First-principles data

monoclinic PrVOSe₂ (space group C2/m, No. 12) by optPBE-vdW => electronic DOS in a window of about ±0.2 eV centered on the Fermi energy 1.445 states/eV per atom, spin polarization near E_F 97.89 %, largest atomic spin magnetic moment 1.929 Bohr magnetons
rhombohedral Hf₅C₄O (space group R-3m, No. 166) by r2SCAN => electronic DOS in a window of about ±0.2 eV centered on the Fermi energy 0.264 states/eV per atom, shear modulus (VRH average) 164.7 GPa, Hill-averaged Young's modulus 399.7 GPa, elastic stiffness coefficient c11 474.5 GPa, elastic stiffness coefficient c12 110.1 GPa, elastic stiffness coefficient c13 124.3 GPa
cubic TiFeNiAl (space group F-43m, No. 216) by mBEEF => electronic DOS in a window of about ±0.2 eV centered on the Fermi energy 0.355 states/eV per atom, average Fermi velocity 3.703 10⁵ m/s, spin polarization near E_F 91.12 %
orthorhombic MgIr₂Sn₂ (space group Pmmn, No. 59) by MS1 => electronic DOS in a window of about ±0.2 eV centered on the Fermi energy 0.403 states/eV per atom
WNb (space group Cmmm) by PBEsol => electronic DOS in a window of about ±0.2 eV centered on the Fermi energy 0.617 states/eV per atom, average Fermi velocity 7.579 10⁵ m/s, total energy with respect to the Cmme structure -14.59 meV atom⁻¹
In (space group P63/mmc) by r2SCAN => electronic DOS in a window of about ±0.2 eV centered on the Fermi energy 0.398 states/eV per atom
rhombohedral In₄BNSb₄ (space group R3m, No. 160) by PBEsol => electronic DOS in a window of about ±0.2 eV centered on the Fermi energy 0.232 states/eV per atom
rhombohedral CaCu₄As₂ (space group R-3m, No. 166), [11-20]–[1-100] shear strain: +1.2% by PBEsol => electronic DOS in a window of about ±0.2 eV centered on the Fermi energy 0.215 states/eV per atom, E_strained − E_unstrained 0.358 meV atom⁻¹, shear stress σ_s 0.609 GPa
tetragonal tungsten monoboride by PBEsol => electronic DOS in a window of about ±0.2 eV centered on the Fermi energy 0.297 states/eV per atom
rhombohedral Ti₃Mo₂C₂N₃ (space group R3m, No. 160), at 5 gigapascals by HSE06 => electronic DOS in a window of about ±0.2 eV centered on the Fermi energy 0.307 states/eV per atom
orthorhombic TaNbFe (space group Fmmm, No. 69) by PBEsol => electronic DOS in a window of about ±0.2 eV centered on the Fermi energy 1.086 states/eV per atom, shear modulus (VRH average) 59.25 GPa, Hill-averaged Young's modulus 163.4 GPa, ν_H 0.379, polycrystalline longitudinal sound velocity 5.029 km/s, v_t (polycrystal) 2.222 km/s
Zn2LaAuTe4 (space group P2/m), at 3 GPa by HSE06 => electronic DOS in a window of about ±0.2 eV centered on the Fermi energy 0.083 states/eV per atom
AsP (space group C2/m) by PBEsol => electronic DOS in a window of about ±0.2 eV centered on the Fermi energy 0.108 states/eV per atom, shear modulus (VRH average) 47.49 GPa, Hill-averaged Young's modulus 112.7 GPa, ν_H 0.187, polycrystalline longitudinal sound velocity 5.059 km/s, v_t (polycrystal) 3.139 km/s
tetragonal NaBa₂PtO₆ (space group P4/mmm, No. 123) by vdW-DF-cx => electronic DOS in a window of about ±0.2 eV centered on the Fermi energy 1.228 states/eV per atom
V6WFe (space group Amm2) by HSE06 => electronic DOS in a window of about ±0.2 eV centered on the Fermi energy 0.851 states/eV per atom
tetragonal Nb₂RuPd₃Si₄ (space group P-4m2, No. 115), at 15 gigapascals by TPSS => electronic DOS in a window of about ±0.2 eV centered on the Fermi energy 0.520 states/eV per atom